Task: estimate the MACE-MPA-0+D3(BJ) (machine-learned potential) result for ordered Ba0.5Sr0.5O (P4/mmm).
Answer: C44 41.19 GPa, polycrystalline Poisson's ratio ν (Hill average) 0.257, speed of sound (longitudinal, polycrystalline) 5.024 km/s, transverse sound velocity vt of the polycrystalline aggregate 2.872 km/s and θD^el 353.9 K

Task: estimate the EAM (force field) result for TaWCo4 (P63mc).
Answer: C44 55.54 GPa, polycrystalline Poisson's ratio ν (Hill average) 0.350, speed of sound (longitudinal, polycrystalline) 4.823 km/s, transverse sound velocity vt of the polycrystalline aggregate 2.316 km/s and θD^el 330.3 K

Q: What does PET-OMat-S (machine-learned potential) give for V4Ni5 (I4/mmm)?
A: The C44 is 88.95 GPa, the frequency of the highest optical mode at Γ in the computed cell is 329.0 1/cm, the polycrystalline Poisson's ratio ν (Hill average) is 0.349, the speed of sound (longitudinal, polycrystalline) is 6.054 km/s, the transverse sound velocity vt of the polycrystalline aggregate is 2.917 km/s and the θD^el is 429.0 K.

Q: What does r2SCAN meta-GGA give for MoMnFeAl (F-43m)?
A: The C44 is 143.2 GPa, the polycrystalline Poisson's ratio ν (Hill average) is 0.261, the speed of sound (longitudinal, polycrystalline) is 7.469 km/s, the transverse sound velocity vt of the polycrystalline aggregate is 4.251 km/s and the θD^el is 609.5 K.